DFT-r2SCAN predicts that MoRhAg (Imm2) has a volume of 15.2 Å³ per atom.
SG4 predicts that CsCuC2 (P4/mmm) has a computed smallest direct gap of 1.686 eV.
DFT (LDA) gives CdAt2 (P42/nmc) a formation energy of -0.57 eV per atom.
DFT-PBEsol gives AlBN2 (R3m) (at 1.5 GPa) a volume of 8.2 Å³ per atom.
DFT-HSE06 predicts that WNi3Ga2 (P4/mmm) (remark: without LO-TO splitting) has a highest zone-center phonon frequency of 237 cm⁻¹.
DFT-r2SCAN gives Ga3AlNAs3 (Pm) (ε_biax = +1% in the (001) plane) (remark: without LO-TO splitting) a highest zone-center phonon frequency of 506 cm⁻¹.
DFT-r2SCAN gives L12 TiZn3 (Pm-3m) a density of states within about 0.2 eV of the Fermi level of 0.749 states/eV per atom and a mean Fermi velocity of 3.853 10⁵ m/s.
DFT (LDA) predicts that MoCl6 (P-31m) (P = 0.5 GPa) has a lowest optical phonon at the zone centre (negative if imaginary) of 83.17 cm⁻¹.